DFT results

Compound & Symmetry & System & Theory & Remark & Specific surface energy [J/m^2] \\
\hline
Cs3ReO4 & I-42m & (100) surface, 16.8 Å film & GGA-PBEsol & - & 0.28 \\
La$_2$NiZnO$_6$(11-20) surface & R-3 & 11.0 Å thick film & CHGNet 0.3.0 (machine-learned potential) & - & 0.67 \\
V$_5$Co(010) surface & Cmmm & 18.3 Å thick film & MEAM (force field) & - & 2.59 \\
LuTeH(11-20) surface & P-6m2 & 5.8 Å thick film & HSE & - & 0.85 \\
Sc$_2$Ga$_3$AlN$_6$(010) surface & Cmmm & 12.8 Å thick film & TM & doubtful: it includes the strain energy of another functional's geometry & 1.02 \\
Ta$_3$Nb$_2$C$_5$(010) surface & Immm & 8.9 Å thick film & MACE-MPA-0 (machine-learned potential) & - & 1.78 \\
Hf2Zr3C2N3 & I4/mmm & (110) surface, 4.6 Å film & GGA-PBEsol & - & 1.87 \\
Sn2Te5 & C2/m & (100) surface, 17.5 Å film & TM & doubtful: it includes the strain energy of another functional's geometry & 0.14 \\
MgZn$_3$O$_4$(100) surface & I4/mmm & 4.3 Å thick film & r²SCAN+D4 & - & 1.06 \\
RbAlS$_2$(110) surface & Ama2 & 10.5 Å thick film & N12 & doubtful: it includes the strain energy of another functional's geometry & 0.49 \\
Mg$_2$Y$_3$In(10-10) surface & P-3m1 & 9.1 Å thick film & PET-MAD-S 1.6 (machine-learned potential) & - & 1.14 \\
CoPdSi(100) surface & P4/nmm & 14.0 Å thick film & r²SCAN & - & 1.94 \\
Ba2HgSb2 & Cmc21 & (100) surface, 9.7 Å film & r²SCAN+SOC & doubtful: it includes the strain energy of another functional's geometry & 0.54 \\
In8GaSn6 & R-3 & (0001) surface, 12.7 Å film & LDA & doubtful: it includes the strain energy of another functional's geometry & 0.51 \\
BaPdZn$_2$(001) surface & Cmcm & 15.1 Å thick film & MACE-MPA-0 (machine-learned potential) & - & 0.68 \\
CaLa$_4$Zn$_5$(101) surface & P4/mmm & 10.8 Å thick film & GGA-PBEsol & - & 1.11 \\